According to r²SCAN, Pt$_{2}$ThSi$_{2}$ (P4/nmm, no. 129) has a volume of 18 Å³ per atom. According to PET-OMAD-S (machine-learned potential), Al$_{3}$YO$_{6}$ (R3, no. 146) (uniaxial [0001] strain of +0.8%) has an energy relative to the unstrained cell of 0.569 meV/atom and a uniaxial stress, positive in tension of 2.108 GPa. At the GGA-PBE level, Nb$_{4}$TaCN$_{4}$ (P3m1, no. 156) shows a density of states within about 0.2 eV of the Fermi level of 0.309 states/eV per atom. At the PBE+D3 level, BePbAs2 (R3m) (on the lattice of BeSnAs2) shows a density of states at the Fermi level of 0.100 states/eV per atom. At the SevenNet-l3i5 (machine-learned potential) level, WRe (Cmmm) (-1% biaxial strain in the (100) plane) shows a volume of 16 Å³ per atom. Measurements on unstrained SrTiO3 (perovskite, Pm-3m) find a density of 5.12 g/cm³ (from unit-cell volume). According to GGA-PBE, cubic SrTiO3 (Pm-3m) (-1% biaxial strain in the (001) plane) has a density of 5.045 g/cm³, a mean distance to the nearest neighbour of 2.119 Å, a shortest distance from O to its first shell of neighbours of 1.951 Å, a longest distance from O to its first shell of neighbours of 1.983 Å and a strain normal to the (001) plane of 0.647 %. At the PET-OMat-S (machine-learned potential) level, NdTaO4 (P2/c) (+2% biaxial strain in the (010) plane, other dimensions held) shows an energy relative to the unstrained cell of 12.48 meV/atom and a mean in-plane stress, positive in tension of 7.055 GPa. According to GGA-PBEsol, TaTiWMo (Pmmn) (+3% uniaxial strain along [100], other dimensions held) has a density of states within about 0.2 eV of the Fermi level of 1.024 states/eV per atom, an energy relative to the unstrained cell of 13.70 meV/atom and a uniaxial stress, positive in tension of 9.204 GPa. According to GGA-PBE, PdPtCo$_{2}$ (P4mm, no. 99) has a magnetic moment of 1.1 μB per atom. At the SCAN level, Zr$_{3}$HfS$_{8}$ (P-4m2, no. 115) (remark: doubtful: it includes the strain energy of another functional's geometry) shows a formation energy of -1.6 eV per atom. At the GGA-PBEsol level, Cu2AuAl (Fm-3m) (at 5 GPa) shows a density of states within about 0.2 eV of the Fermi level of 0.253 states/eV per atom and a mean Fermi velocity of 12.59 10⁵ m/s. According to PET-OMat-S (machine-learned potential), Al$_{3}$InSc$_{2}$N$_{6}$ (C2/m, no. 12) has a bulk modulus of 136 GPa. According to r²SCAN, Mg$_{4}$As$_{2}$O$_{9}$ (P-3, no. 147) (at 2 GPa) has an electron effective mass of 0.40 electron masses. According to GGA-PBEsol, Mg$_{3}$CTe (Pm-3m, no. 221) (under biaxial strain of +2.4% in the (001) plane, other dimensions fixed) has a theoretical band gap of 0.7 eV. According to GW (G0W0 from PBE), InAl2N3 (P3m1) has a theoretical smallest direct gap of 2.136 eV. According to r²SCAN, ZrSiC$_{2}$ (P3m1, no. 156) (biaxially strained by -1.6% in the (0001) plane) has a hole mass (harmonic mean over directions) of 0.845 m_e, an energy relative to the unstrained cell of 7.459 meV/atom and a mean in-plane stress, positive in tension of -5.767 GPa.